First-principles data

[EAM (force field)] Al₂TaTi in P2/m, No. 10: lowest zone-center optical phonon frequency (negative if imaginary) = -63.47 cm⁻¹
[r2SCAN] Cd2Zn3O5 in Cm, -1.2% uniaxial strain along [100]: lowest zone-center optical phonon frequency (negative if imaginary) = 53.18 cm⁻¹
[HSE06] HgPdYGe₂ in I4̄m2, No. 119: lowest zone-center optical phonon frequency (negative if imaginary) = 52.25 cm⁻¹
[PET-OMat-S (machine-learned potential)] SnRh₆Sb in Fm3̄m, No. 225: lowest zone-center optical phonon frequency (negative if imaginary) = 57.36 cm⁻¹
[r2SCAN] Mg₄KSb₃ in R3̄m, No. 166, (0001) in-plane biaxial strain of +3%: lowest zone-center optical phonon frequency (negative if imaginary) = 49.54 cm⁻¹
[PBEsol] MnV₂ in I4/mmm, No. 139, -1.5% equibiaxial strain in (110), other strain components zero: lowest zone-center optical phonon frequency (negative if imaginary) = 236.4 cm⁻¹
[PET-MAD-S 1.6 (machine-learned potential)] Mo5Pt in Cmmm: lowest zone-center optical phonon frequency (negative if imaginary) = 38.40 cm⁻¹
[PET-OMAD-S (machine-learned potential)] Sc6ZnGeN8 in P-42m: lowest zone-center optical phonon frequency (negative if imaginary) = 112.5 cm⁻¹, isotropic average of the lattice thermal conductivity tensor at room temperature = 17.68 W m⁻¹ K⁻¹, κ_lat ⊥ c at room temperature = 18.95 W m⁻¹ K⁻¹, lattice thermal conductivity κL along c at room temperature = 15.14 W m⁻¹ K⁻¹, isotropic average of the lattice thermal conductivity tensor at room temperature in the absence of isotopic disorder = 18.02 W m⁻¹ K⁻¹